compound & space group & case & functional & result \\
\hline
Pb2CGe & R3m & - & DFT-LDA & DOS near E$_{F}$ (about ±0.4 eV) 0.207 states/eV per atom \\
orthorhombic vanadium germanide (V$_{5}$Ge) & Cmmm & (010) surface, 18.4 Å thick & r2SCAN meta-GGA & theoretical E$_{gap}$ 0.0 eV \\
hexagonal calcium nickel antimonide (Ca$_{6}$NiSb$_{2}$) & P$\bar{6}$2m & (10$\bar{1}$0) surface, 21.4 Å thick & SevenNet-l3i5 (machine-learned potential) & surface energy per unit area 0.4 J m-2 \\
triclinic TaSnS$_{2}$Se$_{2}$ & P$\bar{1}$ & - & HSE06+D3(BJ) & DOS near E$_{F}$ (about ±0.4 eV) 0.261 states/eV per atom \\